1. monoclinic TeSe$_2$ in C2: r2SCAN+rVV10 one-dimensional rms displacement of Te atoms at 298 K 0.116 Å, one-dimensional rms displacement of Se atoms at 298 K 0.122 Å
2. PSe in C2/m: r2SCAN+rVV10 one-dimensional rms displacement of P atoms at 298 K 0.130 Å, one-dimensional rms displacement of Se atoms at 298 K 0.149 Å
3. monoclinic silica (SiO$_2$) in P2$_1$/c: r²SCAN one-dimensional rms displacement of Si atoms at 298 K 0.092 Å, one-dimensional rms displacement of O atoms at 298 K 0.133 Å
4. rhombohedral Ag$_6$SbAsS$_6$ in R3: r²SCAN one-dimensional rms displacement of Ag atoms at 298 K 0.242 Å, one-dimensional rms displacement of Sb atoms at 298 K 0.143 Å, one-dimensional rms displacement of As atoms at 298 K 0.140 Å, one-dimensional rms displacement of S atoms at 298 K 0.154 Å
5. triclinic Mg$_2$MnNbO$_6$ in P1: r2SCAN+U one-dimensional rms displacement of Mg atoms at 298 K 0.074 Å, one-dimensional rms displacement of Mn atoms at 298 K 0.061 Å, one-dimensional rms displacement of Nb atoms at 298 K 0.057 Å, one-dimensional rms displacement of O atoms at 298 K 0.073 Å
6. monoclinic Bi$_{12}$MnO$_{20}$ in C2: r2SCAN+U one-dimensional rms displacement of Bi atoms at 298 K 0.096 Å, one-dimensional rms displacement of Mn atoms at 298 K 0.087 Å, one-dimensional rms displacement of O atoms at 298 K 0.115 Å
7. hexagonal Rb$_2$PdF$_6$ in P6$_3$mc: r²SCAN one-dimensional rms displacement of Rb atoms at 298 K 0.140 Å, one-dimensional rms displacement of Pd atoms at 298 K 0.112 Å, one-dimensional rms displacement of F atoms at 298 K 0.152 Å
8. Mn3WO6 in R3: r2SCAN+U one-dimensional rms displacement of Mn atoms at 298 K 0.085 Å, one-dimensional rms displacement of W atoms at 298 K 0.064 Å, one-dimensional rms displacement of O atoms at 298 K 0.085 Å
9. orthorhombic Sr$_2$GaAlSe$_5$ in Cmc2$_1$: r2SCAN+rVV10 one-dimensional rms displacement of Sr atoms at 298 K 0.110 Å, one-dimensional rms displacement of Ga atoms at 298 K 0.099 Å, one-dimensional rms displacement of Al atoms at 298 K 0.108 Å, one-dimensional rms displacement of Se atoms at 298 K 0.104 Å
10. triclinic ZnGaAlTeSe$_3$ in P1: r2SCAN+rVV10 one-dimensional rms displacement of Zn atoms at 298 K 0.116 Å, one-dimensional rms displacement of Ga atoms at 298 K 0.105 Å, one-dimensional rms displacement of Al atoms at 298 K 0.101 Å, one-dimensional rms displacement of Te atoms at 298 K 0.100 Å, one-dimensional rms displacement of Se atoms at 298 K 0.102 Å
11. monoclinic Sr$_3$La(CN$_2$)$_2$F$_5$ in Cm: r²SCAN one-dimensional rms displacement of Sr atoms at 298 K 0.091 Å, one-dimensional rms displacement of La atoms at 298 K 0.078 Å, one-dimensional rms displacement of C atoms at 298 K 0.100 Å, one-dimensional rms displacement of N atoms at 298 K 0.127 Å, one-dimensional rms displacement of F atoms at 298 K 0.103 Å
12. SrRuF6 in C2: r²SCAN one-dimensional rms displacement of Sr atoms at 298 K 0.103 Å, one-dimensional rms displacement of Ru atoms at 298 K 0.101 Å, one-dimensional rms displacement of F atoms at 298 K 0.149 Å
13. Mn2WSe4 in P1: r²SCAN one-dimensional rms displacement of Mn atoms at 298 K 0.096 Å, one-dimensional rms displacement of W atoms at 298 K 0.082 Å, one-dimensional rms displacement of Se atoms at 298 K 0.097 Å
14. orthorhombic BaAg$_2$VS$_4$ in I222: r²SCAN one-dimensional rms displacement of Ag atoms at 298 K 0.180 Å, one-dimensional rms displacement of Ba atoms at 298 K 0.126 Å, one-dimensional rms displacement of V atoms at 298 K 0.119 Å, one-dimensional rms displacement of S atoms at 298 K 0.131 Å
15. tetragonal AgCuCdSnSe$_4$ in I$\bar{4}$: r2SCAN+rVV10 one-dimensional rms displacement of Ag atoms at 298 K 0.187 Å, one-dimensional rms displacement of Cu atoms at 298 K 0.156 Å, one-dimensional rms displacement of Cd atoms at 298 K 0.151 Å, one-dimensional rms displacement of Sn atoms at 298 K 0.115 Å, one-dimensional rms displacement of Se atoms at 298 K 0.129 Å
16. rhombohedral TlCd(NO$_2$)$_3$ in R3: r²SCAN one-dimensional rms displacement of Tl atoms at 298 K 0.181 Å, one-dimensional rms displacement of Cd atoms at 298 K 0.113 Å, one-dimensional rms displacement of N atoms at 298 K 0.132 Å, one-dimensional rms displacement of O atoms at 298 K 0.161 Å
17. orthorhombic Sr$_2$AlSbTe$_5$ in Cmc2$_1$: r2SCAN+rVV10 one-dimensional rms displacement of Sr atoms at 298 K 0.130 Å, one-dimensional rms displacement of Al atoms at 298 K 0.113 Å, one-dimensional rms displacement of Sb atoms at 298 K 0.115 Å, one-dimensional rms displacement of Te atoms at 298 K 0.114 Å
18. AgCuF4 in P21/c: r²SCAN one-dimensional rms displacement of Ag atoms at 298 K 0.105 Å, one-dimensional rms displacement of Cu atoms at 298 K 0.096 Å, one-dimensional rms displacement of F atoms at 298 K 0.130 Å
19. hexagonal MnMoSe$_4$ in P$\bar{6}$m2: r2SCAN+rVV10 one-dimensional rms displacement of Mn atoms at 298 K 0.090 Å, one-dimensional rms displacement of Mo atoms at 298 K 0.072 Å, one-dimensional rms displacement of Se atoms at 298 K 0.087 Å
20. rhombohedral magnesium sulfide (MgS) in R3m: r²SCAN one-dimensional rms displacement of Mg atoms at 298 K 0.111 Å
21. ZnIn2Te2Se2 in C2: r2SCAN+rVV10 one-dimensional rms displacement of Zn atoms at 298 K 0.130 Å, one-dimensional rms displacement of In atoms at 298 K 0.123 Å, one-dimensional rms displacement of Te atoms at 298 K 0.117 Å, one-dimensional rms displacement of Se atoms at 298 K 0.120 Å
22. orthorhombic RuOF$_3$ in P2$_1$2$_1$2$_1$: r²SCAN one-dimensional rms displacement of Ru atoms at 298 K 0.070 Å, one-dimensional rms displacement of O atoms at 298 K 0.094 Å, one-dimensional rms displacement of F atoms at 298 K 0.109 Å
23. As2SO6 in P21212: r2SCAN+rVV10 one-dimensional rms displacement of As atoms at 298 K 0.122 Å, one-dimensional rms displacement of S atoms at 298 K 0.128 Å, one-dimensional rms displacement of O atoms at 298 K 0.156 Å
24. orthorhombic MnSnO$_4$ in Cmmm: r2SCAN+U one-dimensional rms displacement of Mn atoms at 298 K 0.052 Å, one-dimensional rms displacement of Sn atoms at 298 K 0.053 Å, one-dimensional rms displacement of O atoms at 298 K 0.072 Å
25. Cd2Si2As3P in C2: r²SCAN one-dimensional rms displacement of Cd atoms at 298 K 0.118 Å, one-dimensional rms displacement of Si atoms at 298 K 0.087 Å, one-dimensional rms displacement of As atoms at 298 K 0.092 Å, one-dimensional rms displacement of P atoms at 298 K 0.091 Å
26. tetragonal AgCu$_2$MnS$_4$ in I$\bar{4}$2m: r²SCAN one-dimensional rms displacement of Ag atoms at 298 K 0.166 Å, one-dimensional rms displacement of Cu atoms at 298 K 0.141 Å, one-dimensional rms displacement of Mn atoms at 298 K 0.117 Å, one-dimensional rms displacement of S atoms at 298 K 0.127 Å
27. orthorhombic Cu$_2$ZnGeTe$_2$S$_2$ in Fmm2: r²SCAN one-dimensional rms displacement of Cu atoms at 298 K 0.126 Å, one-dimensional rms displacement of Zn atoms at 298 K 0.119 Å, one-dimensional rms displacement of Ge atoms at 298 K 0.093 Å, one-dimensional rms displacement of Te atoms at 298 K 0.098 Å, one-dimensional rms displacement of S atoms at 298 K 0.098 Å
28. monoclinic Ag$_2$CdSiTe$_3$Se in Cm: r2SCAN+rVV10 one-dimensional rms displacement of Ag atoms at 298 K 0.200 Å, one-dimensional rms displacement of Cd atoms at 298 K 0.163 Å, one-dimensional rms displacement of Si atoms at 298 K 0.114 Å, one-dimensional rms displacement of Te atoms at 298 K 0.143 Å, one-dimensional rms displacement of Se atoms at 298 K 0.137 Å
29. trigonal KPtIO$_6$ in P312: r²SCAN one-dimensional rms displacement of K atoms at 298 K 0.125 Å, one-dimensional rms displacement of Pt atoms at 298 K 0.072 Å, one-dimensional rms displacement of I atoms at 298 K 0.073 Å, one-dimensional rms displacement of O atoms at 298 K 0.095 Å
30. VO2F in Pnma: r2SCAN+rVV10 one-dimensional rms displacement of V atoms at 298 K 0.084 Å, one-dimensional rms displacement of O atoms at 298 K 0.104 Å, one-dimensional rms displacement of F atoms at 298 K 0.121 Å
31. CuPt-type In$_{0.5}$Ga$_{0.5}$As: r2SCAN+rVV10 one-dimensional rms displacement of In atoms at 298 K 0.113 Å, one-dimensional rms displacement of Ga atoms at 298 K 0.104 Å, one-dimensional rms displacement of As atoms at 298 K 0.101 Å
32. monoclinic Cu$_2$InGaTe$_2$Se$_2$ in C2: r2SCAN+rVV10 one-dimensional rms displacement of Cu atoms at 298 K 0.133 Å, one-dimensional rms displacement of In atoms at 298 K 0.114 Å, one-dimensional rms displacement of Ga atoms at 298 K 0.108 Å, one-dimensional rms displacement of Te atoms at 298 K 0.104 Å, one-dimensional rms displacement of Se atoms at 298 K 0.105 Å